Simulation summary

Ge2N2Te, sheet | PBEsol (remark: doubtful) | density of states N(E) averaged over approximately E_F ± 0.2 eV 0.579 states/eV per atom
rock-salt NbC (space group Fm-3m) | MS2 | density of states N(E) averaged over approximately E_F ± 0.2 eV 0.356 states/eV per atom | Fermi velocity averaged over the Fermi surface 8.312 10⁵ m/s